DFT results

Within r2SCAN meta-GGA, MgAl₂Se₂S₂ in R3̄m is found to have a calculated minimum direct energy gap of 1.50 eV.
In experiments on Bi2Te3 (R-3m), the smallest direct gap is 0.18 eV. Within HSE06 hybrid DFT, rhombohedral Bi₂Te₃ is found to have a calculated minimum direct energy gap of 0.86 eV.
RbZnCl₃ in Cmc2₁ was studied in r²SCAN+rVV10, where its calculated minimum direct energy gap equals 4.98 eV.
Within HSE06 hybrid DFT, CoGa₂O₄ in Fd3̄m is found to have a calculated minimum direct energy gap of 3.74 eV.
HgZn₂Se₃ in Cc was studied in HSE06 hybrid DFT, where its calculated minimum direct energy gap equals 1.39 eV and its calculated fundamental gap including spin–orbit effects equals 1.26 eV.
Within HSE06 hybrid DFT, ScSb₃Te₆ in P2₁/m is found to have a calculated minimum direct energy gap of 0.70 eV.
Mg₂Ge₃O₈ in C2/m was studied in HSE06 hybrid DFT, where its calculated minimum direct energy gap equals 5.60 eV.
Cs₂HgTe in Fm3̄m was studied in r²SCAN+rVV10, where its calculated minimum direct energy gap equals 2.31 eV.